gaseous InMe2(NHMe), name: dimethyl(methylamido)indium
functional: binary-encounter-Bethe (BEB) theory on G0W0 levels//ωB97X-D3(BJ)
remark: this method missed its lab check
σ_max (total electron-impact ionization): 17.3 Å²